crystal	space group	case	functional	remark	result
the reaction SiF3* → SiF2* + F* on Si-terminated NbSi2(10-12)	-	-	rev-vdW-DF2	this method missed its lab check; the top lies below the separated reactants or products	forward activation barrier from the adsorbed reactant 0.21 eV
dihafnium silicide (Hf2Si)	I4/mcm, #140	0.2 atomic percent excess hafnium	r²SCAN + dilute-defect thermodynamics	this method missed its lab check on diffusion in compounds; a lower path may exist	Ea,eff for Hf_i-mediated diffusion along [001] at 300 °C (formation + migration) 7.04 eV
Sc3RuC4	Immm, #71	structure optimized with r2SCAN, axes chosen so that c > b > a	r²SCAN + Boltzmann transport with a constant mean free path	this method missed its lab check; the lattice has imaginary phonons at 295 K in one or more functionals; the mean Hall coefficient's sign depends on the scattering that is assumed; the bands' parts of the mean Hall coefficient nearly cancel, so unequal scattering could change even its sign; so anisotropic that a polycrystal's value can lie far from the mean	295 K ordinary Hall coeff. (low field, B along a, − for electrons, + for holes) -1.77 ×10⁻¹⁰ m³/C; ordinary RH at 295 K (H ∥ b, low-field limit, negative if electron-like) -1.68 ×10⁻¹⁰ m³/C; 295 K low-field ordinary Hall coefficient (B along c, electrons negative, holes positive) -0.121 ×10⁻¹⁰ m³/C; ordinary Hall coefficient R0 in the weak-field limit at 295 K, averaged over directions (negative for electron-like carriers) -1.19 ×10⁻¹⁰ m³/C
gas-phase reaction SiCl3CH2CHCH2 → SiCl3CHCHCH2 + H	-	-	a collision-limit estimate on CCSD(T)//PBE0-D3(BJ) with Lindemann falloff	not checked against measurements	log10(k_max / s⁻¹) at 300 °C in 100 Pa N2, with k_max an upper bound on the rate constant -16.1
amorphous In-Ga-Zn oxide (In:Ga:Zn = 2:3:1)	-	In atom (neighbours O at 2.06, 2.10, 2.10, 2.12 and 2.27 Å; nearest metal Zn at 2.99 Å; 5.24 Å from the defect) at an O vacancy (charge +1; the missing O was bonded to 2 Ga and 1 Zn; nearest metals Ga at 1.8 Å, Zn at 2.1 Å, Ga at 2.2 Å, Zn at 2.8 Å and Ga at 3.2 Å)	HSE06 on r²SCAN geometries	not checked against measurements; a learned potential made the glass; it may ionize in a larger cell; this method's Ga and In couplings were 30 to 70% too small in two measured radicals; the isotropic part lacks core polarization; this form is never the stable one in HSE06	¹¹⁵In isotropic hyperfine coupling constant 153 MHz; ¹¹⁵In hyperfine coupling tensor principal component (smallest in magnitude) 148 MHz; ¹¹⁵In hyperfine coupling tensor principal component (intermediate in magnitude) 148 MHz; ¹¹⁵In hyperfine coupling tensor principal component (largest in magnitude) 162 MHz
a-Al2O3 with a surface OH coverage of 7.2 per nm²	-	MoO2Cl2 adsorbed on a full inhibitor layer of CF3C2H4SH (bound by CF3C2H4SH + OH* → C3H4SF3* + H2O; 2.7 per nm²), less one molecule per cell,, lateral cell area 1.11 nm², under 10 Pa of gas	transition-state theory on optB88-vdW//r²SCAN+rVV10	not checked against measurements; one patch of a glass that a learned potential made; the slab has a lower form; with estimated vibrations	lg θeq for molecular adsorption at 400 °C, with no reactions considered -3.8
wz-Al0.83Sc0.17N with a cation-site Lu concentration of 2.08%	-	fully relaxed, single Al39Sc8LuN48 SQS	LDA	not checked against measurements	cell length a 3.173 Å; unit-cell parameter c 4.971 Å
the reaction cyclo[C(CH3)(SiCl2)CHCHCHCH]* → cyclo[C(CH3)(SiCl)CHCHCHCH]* + Cl* on Si-terminated PtSi(011) (axes b < a < c)	-	-	harmonic transition-state theory on RPBE//rev-vdW-DF2	the surface itself rearranges	log10 of the reverse rate constant in s⁻¹ at 300 °C, per site at unit coverages 7.9
NH2/H-terminated AlN(10-10) (one NH2 on each surface Al, one H on each surface N)	-	band of the antisymmetric Mo-O stretch of O bonded to Mo (mixed with the twist of NH2 bonded to Al and Mo; one mode per cell) at the reacting site after the step N-H* + MoO2Cl2 → N-MoO2Cl* + HCl, in-plane cell area of 0.9 nm²	PBEsol	the product may have lower forms	mean bond distance of the stretching bonds 1.733 Å
DMAC (AlMe2Cl) on bare Ru(0001)	-	non-dissociative adsorption, θ = 0.99 nm⁻²	rev-vdW-DF2	the same calculation in r2SCAN+rVV10 missed its lab check; at best metastable, as a reacted form is lower in r2SCAN+rVV10	adsorption energy relative to ½ [AlMe2Cl]2 -1.23 eV
a-InGaZnO (In:Ga:Zn = 1:3:6)	-	O atom (bonded to 2 In, 1 Ga and 1 Zn; 2.65 Å from the defect) at an O vacancy holding one H (charge -1; as H on metal; the missing O was bonded to 2 In, 1 Ga and 1 Zn; nearest metals In at 2.0 Å, Zn at 2.0 Å, Ga at 2.5 Å, In at 2.6 Å and Zn at 3.1 Å)	r2SCAN	such values missed their lab check; a learned potential made the glass; the structure isn't a minimum in HSE06; metals trap two of the electrons, and in HSE06 such forms are almost never as stable as charge +1; includes a lasting rearrangement of the glass	C_Q (e²qQ/h) of ¹⁷O 1.63 MHz; quadrupole asymmetry parameter η 0.45
hydroxylated monoclinic ZrO2(001), with 7.5 bridging OH per nm²	-	reaction O-H* + AlMe2(OiPr) → O-AlMe(OiPr)* + CH4 (first ligand exchange), 1.07 nm² cell	rev-vdW-DF2//r²SCAN+rVV10	not checked against measurements	E_ads of the unreacted molecule (negative = bound) -2.32 eV; energy change on going from the separated reactants to the separated products -2.47 eV; energy of reaction from isolated reactants to isolated products, at the best site identified -3.82 eV; reaction energy ΔE, separated reactants → adsorbed products (before desorption) -2.63 eV; energy cost of desorbing the gaseous product from the surface 0.16 eV
a-InGaZnO (In:Ga:Zn = 4:1:1)	-	O atom (bonded to 2 In, 1 Ga and 1 Zn; to 1 In, 1 Ga and 1 Zn without the defect; 3.27 Å from the defect) at interstitial H (charge -1; as a hydroxyl; nearest metals Zn at 2.5 Å, In at 2.8 Å, In at 2.8 Å, Ga at 3.0 Å and Ga at 3.1 Å)	r2SCAN	such values missed their lab check; a learned potential made the glass; it may ionize in a larger cell; metals trap two of the electrons, and in HSE06 such forms are almost never as stable as charge +1	C_Q (e²qQ/h) of ¹⁷O -3.94 MHz; quadrupole asymmetry parameter η 0.04
underdense amorphous InGaZnO4 of density 5.53 g/cm³	-	O atom (bonded to 2 Ga and 1 Zn; 2.78 Å from the defect) at an O vacancy holding one H (charge -1; as H on metal; the missing O was bonded to 1 In, 2 Ga and 1 Zn; nearest metals Ga at 1.8 Å, In at 2.5 Å, Ga at 2.5 Å, Zn at 2.7 Å and Zn at 2.9 Å)	r2SCAN	not checked against measurements; a learned potential made the glass; it may ionize in a larger cell; metals trap two of the electrons, and in HSE06 such forms are almost never as stable as charge +1; includes a lasting rearrangement of the glass; without the cell's charged background, about 0.2 eV higher per unit of positive charge; with the core hole its sign may differ	initial-state chemical shift of the O 1s binding energy from its mean in the defect-free film 0.33 eV; O 1s binding energy shift in the initial-state approximation, relative to the same atom without the defect -0.18 eV
the gas-phase protolysis Pt(CH3)3Cp + HCOOH → Pt(HCOO)(CH3)2Cp + CH4	-	-	transition-state theory with Eckart tunneling on ωB97M-V//ωB97X-D3(BJ)	this method missed its lab check on rates	log₁₀[k∞(100 °C)/(cm³ molec⁻¹ s⁻¹)] -33.3; log₁₀[k∞(200 °C)/(cm³ molec⁻¹ s⁻¹)] -29.7; log₁₀[k∞(300 °C)/(cm³ molec⁻¹ s⁻¹)] -27.2; log₁₀[k∞(400 °C)/(cm³ molec⁻¹ s⁻¹)] -25.4
alpha-cristobalite SiO2(101) with 4.9 surface hydroxyls per nm² present as single silanols	-	reaction O-H* + MoO2Cl2 → O-MoO2Cl* + HCl at a full inhibitor layer of (dimethylamino)trimethylsilane (bound by SiMe3(NMe2) + H* → SiC3H9* + C2H7N; 2.5 per nm²), lateral cell area 1.63 nm², under 10 Pa of gas	transition-state theory on r²SCAN+rVV10	not checked against measurements; with estimated vibrations	log10 of the net turnover frequency in s⁻¹ at 250 °C, neglecting competing reactions -7.1; log10 of the net turnover frequency in s⁻¹ at 400 °C, neglecting competing reactions -5.9; log10 of the net turnover frequency in s⁻¹ at 550 °C, neglecting competing reactions -5.2